## Zn3FeO4 (space group #38), spins up-up-down
HSE06 hybrid DFT results
magnetic moment per atom: 0.2 μB per atom

## CdCo3O4 (space group R-3m)
GGA-PBEsol results
magnetic moment per atom: 0.0 μB per atom

## Fe7Pd3 (space group #12), spins ferromagnetic
r2SCAN+rVV10 results
magnetic moment per atom: 2.2 μB per atom

## IrPtCo6Si4 (space group Pm), +1% biaxial strain in the (001) plane, other dimensions held
GGA-PBEsol results
magnetic moment per atom: 0.2 μB per atom

## Ta3Hf2Cr3C8 (space group #10), +4.5% uniaxial strain along [001]
BEEF-vdW results
magnetic moment per atom: 0.2 μB per atom

## Mg2PbCuO4 (space group #25)
r2SCAN+rVV10 results
magnetic moment per atom: 0.1 μB per atom

## Ga4Mn (space group #229), -1% biaxial strain in the (110) plane
MVS results
remark: not the ground state
magnetic moment per atom: 0.2 μB per atom

## Co7Pt (space group Fm-3m), +3% biaxial strain in the (001) plane, other dimensions held
GGA-PBEsol results
magnetic moment per atom: 1.5 μB per atom

## CrPt6Mn (space group P4/mmm)
revTPSS results
magnetic moment per atom: 0.9 μB per atom

## CuCoCa2O4 (space group #71), Immm order with 100% unlike pairs
GGA-PBEsol results
magnetic moment per atom: 0.3 μB per atom

## CoNi2Pd (space group P4/mmm)
DFT-LDA results
magnetic moment per atom: 0.8 μB per atom

## ZnIr2Fe (space group #123)
LDA (VWN) results
remark: not the ground state
magnetic moment per atom: 0.3 μB per atom